DFT results

Crystal; System; Functional; Remark; Mean chain tilt from the substrate normal [degrees]
bare α-Al2O3(1-102); ordered monolayer of the thiol C10H5F17S (R-SH → RS* + H*, R = 1H,1H,2H,2H-perfluorodecyl, H* on a surface anion), 3.08 molecules per nm², 3 per cell; rev-vdW-DF2; "this kind of calculation missed its lab check; such tilts were far too large"; 35.7
bare SnO2(110) in the rutile structure; ordered monolayer of the thiol C7H8S (R-SH → RS* + H*, R = benzyl, H* on a surface anion), molecular coverage 3.11 nm⁻², 2 per periodic cell; rev-vdW-DF2; "this kind of calculation missed its lab check; sensitive to the slab's thickness; such tilts were far too large"; 52